With LAK on r²SCAN geometries, we obtain for a Ga atom (bonded to 5 O; 3.68 Å from the defect) at interstitial H (charge -1; as H on metal; nearest metals In at 1.9 Å, In at 1.9 Å, Zn at 2.7 Å, In at 3.2 Å and In at 3.3 Å) in amorphous In-Ga-Zn oxide (In:Ga:Zn = 3:2:1) (remark: such values missed their lab check; a learned potential made the glass; usually not the lowest form at this charge) a gallium-71 quadrupolar coupling C_Q of -16.3 MHz.
With HSE06 on r²SCAN geometries, we obtain for a Ga atom (bonded to 5 O at 1.91 to 2.10 Å) in a-InGaZnO (In:Ga:Zn = 1:2:1) (defect-free, quenched sample 1) (remark: such values missed their lab check; a learned potential made the glass) a gallium-71 quadrupolar coupling C_Q of 23.3 MHz.
With LAK on r²SCAN geometries, we obtain for a Ga atom (bonded to 4 O; to 5 O without the defect; 2.45 Å from the defect) at an O vacancy (charge 0; the missing O was bonded to 2 Ga and 2 Zn; nearest metals Ga at 1.5 Å, Zn at 1.8 Å, Zn at 1.9 Å, Ga at 2.4 Å and Zn at 3.5 Å) in a-InGaZnO4 model prepared by cooling at 3 K/ps (remark: such values missed their lab check; a learned potential made the glass) a gallium-71 quadrupolar coupling C_Q of -11.9 MHz.
Calculations on a Ga atom (bonded to 5 O; 3.76 Å from the defect) at interstitial H (charge +1; as a hydroxyl; nearest metals Ga at 2.3 Å, Ga at 2.5 Å, Ga at 2.5 Å, In at 2.6 Å and Zn at 3.0 Å) in a-InGaZnO (In:Ga:Zn = 2:2:1) with HSE06 on r²SCAN geometries (remark: such values missed their lab check; a learned potential made the glass) yield a gallium-71 quadrupolar coupling C_Q of -14.2 MHz.
With HSE06 on r²SCAN geometries, we obtain for a Ga atom (bonded to 4 O at 1.81 to 1.87 Å) in a-InGaZnO (In:Ga:Zn = 1:1:2) (defect-free, quenched sample 4) (remark: such values missed their lab check; a learned potential made the glass) a gallium-71 quadrupolar coupling C_Q of -10.0 MHz.
Calculations on a Ga atom (bonded to 4 O; 2.83 Å from the defect) at interstitial H (charge -1; as H on metal; nearest metals Zn at 1.6 Å, Zn at 1.8 Å, Ga at 2.8 Å, Ga at 2.9 Å and Ga at 3.1 Å) in amorphous Ga-Zn oxide (Ga:Zn = 1:2) with LAK on r²SCAN geometries (remark: such values missed their lab check; a learned potential made the glass; usually not the lowest form at this charge) yield a gallium-71 quadrupolar coupling C_Q of 27.4 MHz.
With HSE06 on r²SCAN geometries, we obtain for a Ga atom (bonded to 5 O at 1.86 to 2.09 Å) in non-crystalline Ga2O3 (defect-free, quenched sample 3) (remark: such values missed their lab check; a learned potential made the glass) a gallium-71 quadrupolar coupling C_Q of 16.1 MHz.
With r²SCAN, we obtain for a Ga atom (bonded to 4 O; 3.50 Å from the defect) at an O vacancy holding one H (charge +1; as H on metal; the missing O was bonded to 1 In, 1 Ga and 2 Zn; nearest metals Ga at 1.7 Å, Zn at 2.1 Å, Zn at 2.3 Å, In at 2.8 Å and Ga at 3.5 Å) in amorphous In-Ga-Zn oxide (In:Ga:Zn = 1:3:2) (remark: such values missed their lab check; a learned potential made the glass; the sign means little, as η is near 1) a gallium-71 quadrupolar coupling C_Q of 13.5 MHz and an EFG asymmetry parameter η of 0.93.
Calculations on a Ga atom (bonded to 5 O; 3.97 Å from the defect) at an O vacancy holding one H (charge -1; as H on metal; the missing O was bonded to 4 Ga; nearest metals Ga at 1.7 Å, Ga at 2.0 Å, Ga at 2.2 Å, Ga at 2.2 Å and Ga at 3.3 Å) in amorphous In-Ga oxide (In:Ga = 1:2) with HSE06 on r²SCAN geometries (remark: such values missed their lab check; a learned potential made the glass; it may ionize in a larger cell; metals trap two of the electrons, and in HSE06 such forms are almost never as stable as charge +1) yield a gallium-71 quadrupolar coupling C_Q of -28.1 MHz.
Calculations on a Ga atom (bonded to 4 O at 1.81 to 1.91 Å) in a-InGaZnO (In:Ga:Zn = 2:1:2) (defect-free, quenched sample 1) with LAK on r²SCAN geometries (remark: such values missed their lab check; a learned potential made the glass) yield a gallium-71 quadrupolar coupling C_Q of -14.3 MHz.
With LAK on r²SCAN geometries, we obtain for a Ga atom (bonded to 4 O at 1.78 to 1.91 Å) in amorphous In-Ga-Zn oxide (In:Ga:Zn = 4:2:3) (defect-free, quenched sample 5) (remark: such values missed their lab check; a learned potential made the glass; the sign means little, as η is near 1) a gallium-71 quadrupolar coupling C_Q of -23.2 MHz.
Calculations on a Ga atom (bonded to 4 O at 1.83 to 1.89 Å) (the 3rd highest in coupling of 3 such) in a-InGaZnO (In:Ga:Zn = 1:4:1) (defect-free, quenched sample 2) with HSE06 on r²SCAN geometries (remark: such values missed their lab check; a learned potential made the glass) yield a gallium-71 quadrupolar coupling C_Q of -5.5 MHz.
With r²SCAN, we obtain for a Ga atom (bonded to 4 O; 2.71 Å from the defect) at interstitial H (charge +1; as a hydroxyl; nearest metals Zn at 2.4 Å, In at 2.6 Å, Zn at 2.6 Å, Ga at 2.7 Å and In at 2.8 Å) in a-InGaZnO (In:Ga:Zn = 2:1:1) (remark: such values missed their lab check; a learned potential made the glass; includes a lasting rearrangement of the glass; the sign means little, as η is near 1) a gallium-71 quadrupolar coupling C_Q of -9.6 MHz and an EFG asymmetry parameter η of 0.95.
Calculations on a Ga atom (bonded to 4 O; 2.09 Å from the defect) at an O vacancy holding one H (charge +1; as H on metal; the missing O was bonded to 2 Ga and 1 Zn; nearest metals Zn at 1.9 Å, Ga at 2.1 Å, Ga at 2.2 Å, Ga at 3.2 Å and Zn at 3.2 Å) in amorphous gallium zinc oxide with an atomic Ga:Zn ratio of 1:1 with r²SCAN (remark: such values missed their lab check; a learned potential made the glass) yield a gallium-71 quadrupolar coupling C_Q of 24.3 MHz and an EFG asymmetry parameter η of 0.58.
With HSE06 on r²SCAN geometries, we obtain for a Ga atom (bonded to 4 O; 3.65 Å from the defect) at an O vacancy (charge +2; the missing O was bonded to 1 In and 3 Zn; nearest metals Zn at 1.9 Å, Zn at 2.1 Å, In at 2.2 Å, Zn at 2.5 Å and Zn at 3.6 Å) in a-InGaZnO (In:Ga:Zn = 1:1:4) (remark: such values missed their lab check; a learned potential made the glass) a gallium-71 quadrupolar coupling C_Q of -14.2 MHz.
Calculations on a Ga atom (bonded to 4 O; to 5 O without the defect; 3.35 Å from the defect) at interstitial H (charge -1; as H on metal; nearest metals Zn at 1.7 Å, Zn at 1.7 Å, In at 3.0 Å, In at 3.2 Å and Ga at 3.3 Å) in a-InGaZnO (In:Ga:Zn = 3:1:2) with HSE06 on r²SCAN geometries (remark: such values missed their lab check; a learned potential made the glass; the structure isn't a minimum in HSE06; usually not the lowest form at this charge; includes a lasting rearrangement of the glass) yield a gallium-71 quadrupolar coupling C_Q of -13.8 MHz.